Computed values

a (110) superlattice of rock-salt MgO and BeO, 3 and 1 cation planes in turn, stress-free, space group Pm, pseudocubic axes a ≤ b, single domain at 0 K and fixed strain by DFT-PBEsol (remark: not checked against measurements; r2SCAN+rVV10 misses the rise in permittivity seen in real (Be,Mg)O films) → orientationally averaged static dielectric constant 9.54, static permittivity ε⊥ perpendicular to the layers 8.48, static dielectric tensor component εaa 8.98, εb(0) 8.98, static permittivity εc 10.7
monoclinic P21/c ZrO₂ doped with 12.5% Sn on the cation sites, stress-free, one quasi-random Zr28Sn4O64 cell by DFT (LDA) → direction-averaged clamped-strain static permittivity 19.0, minimum principal value of the static relative permittivity tensor at fixed strain 15.7, median principal value of the static relative permittivity tensor, constant strain 19.7, largest principal static relative permittivity ε^S 21.6